Q: What does r2SCAN, from the optical spectrum give for Ca3Ni2Ga3 [Cmcm, no. 63]?
A: The intraband plasma frequency is 3.43 eV.

Q: What does the Boltzmann equation for a metal (on r2SCAN's electron-phonon coupling, with PBEsol's spin-orbit correction) give for W2RhPt3 [Pmm2, no. 25] (spin-orbit: if heavy)?
A: The ρph(300 K) from r2SCAN with any SOC correction is 13.88 μΩ·cm, the lowest principal value of ρe-ph at 300 K from r2SCAN with any correction for spin-orbit interaction is 7.73 μΩ·cm, the ratio of worst-direction to best-direction resistivity in r2SCAN, after any SOC correction is 5.60, the r2SCAN electron mean free path at 300 K, including any spin-orbit correction is 7.7 nm, the τ_Drude (300 K, r2SCAN, SOC-corrected where applicable) is 10.2 fs and the electrical resistivity of a square nanowire 8 nm wide at 300 K is 11.6 μΩ·cm.

Q: What does r2SCAN give for TiFeRhAl [P42/mmc]?
A: The shear modulus of elasticity is 133 GPa and the E-modulus is 324 GPa.

Q: What does r2SCAN give for PbSnO4 [Cmmm, no. 65] (carriers: electrons, per-atom: 0.05)?
A: The r2SCAN superconducting transition temperature at a doping of 0.05 electrons per atom is 0.0 K, the superconducting Tc from an anisotropic r2SCAN calculation with 0.05 extra electrons/atom is 0.0 K, the r2SCAN electron-phonon coupling constant λ at a doping of 0.05 electrons per atom is 0.21 and the α²F-weighted log-average phonon energy from r2SCAN with 0.05 excess electrons per atom is 42.8 meV.

Q: What does r2SCAN give for Sn3W2O9 [P213, no. 198]?
A: The shear modulus of elasticity is 6 GPa and the E-modulus is 14 GPa.

Task: estimate the HSE06 result for copper vanadium selenide [P-43m, no. 215].
Answer: calculated E_gap 1.72 eV

Task: estimate the HSE06, with r2SCAN's spin-orbit correction result for Sr2CaPbSe4 [P4/mmm, no. 123] (wavelength: 980, thickness: 1000, diameter: 20, bias: 1, gap: HSE06, bands: hse06).
Answer: calculated energy gap of the photodiode's absorbing layer 0.58 eV

Task: estimate the r2SCAN result for Y6SbS6 [R-3].
Answer: magnetic moment 0.00 Bohr magnetons per atom